Simulation summary

| crystal | case | theory | remark | minimum bond distance r_min(Cu–Cu) [angstrom] | largest bond length d(Cu–Cu) [angstrom] | interatomic distance of the Cu-C bond (substrate to adsorbate) [angstrom] |
|---|---|---|---|---|---|---|
| pristine Cu(111) | surface Cu atom (bonded to 9 Cu, and to C of the adsorbate; 0.1 Å above the adsorbate-free surface's top heavy atom; one of 2 alike) beside reacted MgCp2 (split into C5H5Mg (on Cu) and C5H5 (on Cu)), coverage 1.14 per nm² | r2SCAN+rVV10 | other products may be lower | 2.50 | 2.63 | 2.18 |